Simulation summary

According to GFN1-xTB (tight binding), orthorhombic Ir7Pt in Fmm2 (under uniaxial strain of +3% in the [001] direction) has an energy relative to the unstrained cell of 9.959 meV/atom and a uniaxial stress, positive in tension of 5.759 GPa.

At the PET-OMAD-S (machine-learned potential) level, modified spinel magnesium orthosilicate (biaxially strained by +2.4% in the (001) plane) shows an energy relative to the unstrained cell of 11.02 meV/atom and a mean in-plane stress, positive in tension of 7.176 GPa.

At the GGA-PBEsol level, tetragonal Mn2CoInN in P4/mmm (biaxially strained by -2% in the (001) plane) (remark: doubtful) shows an energy relative to the unstrained cell of 13.66 meV/atom.

At the EAM (force field) level, orthorhombic nickel trialuminide (NiAl3) in Pmmm (biaxially strained by +0.8% in the (001) plane) shows an energy relative to the unstrained cell of 0.745 meV/atom and a mean in-plane stress, positive in tension of 1.093 GPa.